Crystal & Case & Theory & Remark & Result \\
\hline
C$_2$H$_2$(ads) on Rh(100) & - & r2SCAN+rVV10//rev-vdW-DF2 & the same calculation in rev-vdW-DF2 missed its lab check & adsorption energy E$_{ads}$ (negative = bound) -3.66 eV; formation energy (reference species: CH$_4$(g), H$_2$(g)) 1.25 eV \\
CoCp(CO)2 adsorbed on Si0.5Ge0.5(100), with OH on each dimer's Si and H on its Ge, on alternate sides of the row & intact molecule, surface coverage 0.82 nm^-2 & rev-vdW-DF2//r2SCAN+rVV10 & not checked against measurements; one random arrangement of the alloy & adsorption energy (negative if bound) -0.63 eV \\
atom of iodine bound to the silicon-terminated (10$\bar{1}$2) face of NbSi$_2$ already covered with 7.8 CH$_3$ units per square nanometer & slab cell with a surface area of 1.53 nm² & rev-vdW-DF2 & this method missed its lab check on clean surfaces; the surface itself rearranges; may include a further rebuilding of the surface & adsorption energy E$_{ads}$ (negative = bound) -2.69 eV; E$_{ads}$ − E$_{ads}$(clean surface), positive if weaker 0.12 eV \\
B$_2$H$_6$ on the aminated (001) surface of monoclinic HfO$_2$, carrying 3.8 bridging NH$_2$ and 3.8 bridging OH groups per nm² & intact molecule, surface coverage 0.95 nm^-2 & ωB97M-V//r2SCAN+rVV10 & not checked against measurements; the surface is metastable, as it has a lower form & adsorption energy (negative if bound) -0.45 eV \\
H$_2$O on (CH$_3$)$_3$CN-precovered Mo(321) (3.0 (CH$_3$)$_3$CN/nm²) & slab cell with a surface area of 1.67 nm² & r2SCAN+rVV10//rev-vdW-DF2 & the same calculation in rev-vdW-DF2 missed its lab check on clean surfaces; the layer rearranges into a lower form than its reference; the search may have missed a lower arrangement of the layer & adsorption energy E$_{ads}$ (negative = bound) -0.89 eV \\
Ni(iPr-amd)2 adsorbed on Al/Ni-terminated NiAl(110) precovered with 2.4 CH3 per nm² & 1.64 nm² cell, iPr-amd: N,N'-diisopropylacetamidinate & RPBE//rev-vdW-DF2 & the same calculation in rev-vdW-DF2 missed its lab check on clean surfaces & adsorption energy E$_{ads}$ (negative = bound) 1.13 eV \\
TiI4 adsorbate on a C54-type TiSi2(111) slab with Si termination and 8.8 preadsorbed CH3 per nm² & lateral cell area: 1.36 nm² & r2SCAN+rVV10//rev-vdW-DF2 & the same calculation in rev-vdW-DF2 missed its lab check on clean surfaces; the surface itself rearranges; may include a further rebuilding of the surface & adsorption energy E$_{ads}$ (negative = bound) -0.70 eV \\
AlCl3 adsorbate on an Al3Sc(111) slab with Al/Sc termination and 3.0 preadsorbed C5H5 per nm² & lateral cell area: 2.03 nm² & optB88-vdW//rev-vdW-DF2 & the same calculation in rev-vdW-DF2 missed its lab check on clean surfaces; the surface itself rearranges; may include a further rebuilding of the surface & adsorption energy E$_{ads}$ (negative = bound) -1.58 eV \\
ZrCl$_4$ adsorption complex on clean Ru(10$\bar{1}$0) & intact molecule, surface coverage 1.09 nm^-2 & r2SCAN+rVV10 & this method missed its lab check & adsorption energy (negative if bound) -4.73 eV \\
TaCl$_5$ adsorbed on Si-terminated TaSi$_2$(10$\bar{1}$2) with 11.8 × 10¹⁴ atoms/cm² of predeposited Si & slab cell with a surface area of 1.53 nm² & RPBE//rev-vdW-DF2 & the same calculation in rev-vdW-DF2 missed its lab check on clean surfaces; a ligand has nearly left the adsorbed molecule & adsorption energy E$_{ads}$ (negative = bound) -0.01 eV \\
CoH(PF$_3$)$_4$ on Si-terminated CoSi$_2$(111) with 4.0 preadsorbed CH$_3$ per nm² & slab cell with a surface area of 1.49 nm² & rev-vdW-DF2 & this method missed its lab check on clean surfaces & adsorption energy E$_{ads}$ (negative = bound) -0.48 eV; E$_{ads}$ − E$_{ads}$(clean surface), positive if weaker 0.07 eV \\
Co(CO)$_3$(NO)/CoSi(100) adsorption system (Co/Si-terminated, 3.4 CO/nm² preadsorbed) & slab cell with a surface area of 1.17 nm² & rev-vdW-DF2 & this method missed its lab check on clean surfaces; an adsorbed state may be short-lived; it may split as it lands & adsorption energy E$_{ads}$ (negative = bound) -2.00 eV \\
CF$_4$ on GaN(0001), top Ga atoms three-quarters OH-terminated and one-quarter H$_2$O-terminated & intact molecule, surface coverage 0.95 nm^-2 & ωB97M-V//r2SCAN+rVV10 & not checked against measurements; the slab has an unscreened polarization field; the surface is metastable, as it has a lower form & adsorption energy (negative if bound) -0.21 eV \\
NO adsorbed on Si(100)-(2×1), with one NH2 and one H on each dimer, and every NH2 on the same side of the row & coverage 0.85 per nm², intact & rev-vdW-DF2//r2SCAN+rVV10 & not checked against measurements; at best metastable, as a reacted form is lower in r2SCAN+rVV10 & adsorption energy (negative if bound) -0.24 eV \\
CoCp2 adsorbed on bare hexagonal La2O3(0001) & intact molecule, surface coverage 0.83 nm^-2 & HSE06-D3//r2SCAN+rVV10 & not checked against measurements & adsorption energy (negative if bound) -0.97 eV \\
IrCl3 on the (111) surface of iridium precovered with 7.8 silicon atoms per nm² & lateral cell area: 1.03 nm² & r2SCAN+rVV10//rev-vdW-DF2 & the same calculation in rev-vdW-DF2 missed its lab check on clean surfaces; the surface itself rearranges; a pose with a barely broken bond is lower; an adsorbed state may be short-lived; it may split as it lands & adsorption energy E$_{ads}$ (negative = bound) -5.43 eV \\
SiH$_3$Cl adsorbed on a MnP-type RhSi(011) slab (axes b < a < c), Si-terminated and precovered with 15.2 F per nm² & slab cell with a surface area of 1.58 nm² & optB88-vdW//rev-vdW-DF2 & the same calculation in rev-vdW-DF2 missed its lab check on clean surfaces; the surface itself rearranges; the layer rearranges into a lower form than its reference; an adsorbed state may be short-lived; the layer has a lower arrangement that the search missed; may include a further rebuilding of the surface; the layer is metastable & adsorption energy E$_{ads}$ (negative = bound) -0.37 eV \\
acetic acid adsorbed on α-cristobalite SiO2(101) with 4.9 Si-H per nm² & intact molecule, surface coverage 0.61 nm^-2 & rev-vdW-DF2//r2SCAN+rVV10 & not checked against measurements; at best metastable, as a reacted form is lower in r2SCAN+rVV10 & adsorption energy (negative if bound) -0.34 eV \\
N2H4 adsorbed on Ge(100)-(2×1), with one OH and one H on each dimer, and every OH on the same side of the row & coverage 0.78 per nm², intact & HSE06-D3//r2SCAN+rVV10 & not checked against measurements & adsorption energy (negative if bound) -0.80 eV \\
SiF2I2 adsorbed on Si-terminated HfSi(210) (axes b < c < a) & - & optB88-vdW//rev-vdW-DF2 & the same calculation in rev-vdW-DF2 missed its lab check; an adsorbate has partly split & adsorption energy E$_{ads}$ (negative = bound) -2.09 eV; formation energy (gas-phase reference states: HF, SiH$_4$, HI, H$_2$) -5.99 eV \\
Al(CH$_3$)$_2$Cl on Al-terminated Al$_3$Ta(110) with 8.6 preadsorbed CH$_3$ per nm² & slab cell with a surface area of 1.4 nm² & rev-vdW-DF2 & this method missed its lab check on clean surfaces; the layer has a lower arrangement that the search missed & adsorption energy E$_{ads}$ (negative = bound) -0.55 eV \\
SiH$_4$ adsorbed on Si-terminated Mo$_3$Si(110) with 17.7 × 10¹⁴ atoms/cm² of predeposited Si & slab cell with a surface area of 1.35 nm² & RPBE//rev-vdW-DF2 & the same calculation in rev-vdW-DF2 missed its lab check on clean surfaces; the search may have missed a lower arrangement of the layer & adsorption energy E$_{ads}$ (negative = bound) 0.17 eV \\
N atom adsorbed on the clean Cu(110) surface & θ = 0.93 nm⁻² & r2SCAN+rVV10 & this method missed its lab check & adsorption energy (negative if bound) -4.07 eV; E$_{ads}$ (vs. ½ N$_2$) 0.72 eV \\
Ni(Me-amd)2 adsorbed on Al-terminated Ni2Al3(10-11) & Me-amd: N,N'-dimethylacetamidinate & rev-vdW-DF2 & this method missed its lab check; some starts fell apart, so it may be short-lived & adsorption energy E$_{ads}$ (negative = bound) -5.42 eV; formation energy relative to Ni(s), CH$_4$(g), NH$_3$(g) and H$_2$(g) 5.02 eV \\